Calculated properties

Within HSE06, KIrO₄ (#88) is found to have a calculated minimum direct energy gap of 2.30 eV.
PaOBr3 (C2/m) was studied in r2SCAN+rVV10, where its calculated minimum direct energy gap equals 2.06 eV.
Rb2NiTe2 (C2/m) was studied in r2SCAN+rVV10, where its net spin moment equals 0.0 μB/atom.
Rb₂MgSiS₄ (#121) was studied in r2SCAN+rVV10, where its net spin moment equals 0.0 μB/atom.
Rb₃₁Ga(BF₄)₂Br₂₄Cl₆ (#160) was studied in r2SCAN+rVV10, where its formation enthalpy equals -2.2 eV atom⁻¹.
Cs₂ZnO₂ (#72) was studied in HSE06, where its calculated band gap equals 3.7 eV.
Cu31O16 (R-3m) was studied in r²SCAN, where its modulus of rigidity (G) equals 6 GPa and its Young's modulus equals 18 GPa.
Within r²SCAN, LaNi2Al3 (Cmcm) is found to have a mean formation energy of a set of vacancies of 1.96 eV.
Within r²SCAN, YNi4P4 (P4/mmm) is found to have a volume per atom of 15 Å3/atom.
Mn₂AlSi (#139) was studied in r²SCAN, where its net spin moment equals 0.0 μB/atom.
Cl at an interstitial site in forsterite (magnesium orthosilicate) (#62) was studied in r2SCAN, against HSE06's band edges, where its donor energy level below the bottom of the conduction band equals 3.89 eV and its ionisation energy of the defect's deepest level with respect to the closer band edge equals 2.80 eV.
A neutral O vacancy in SrLa3Al4O12 (P4/mmm) (O-rich) was studied in r²SCAN, where its ΔE_f equals 0.1 eV.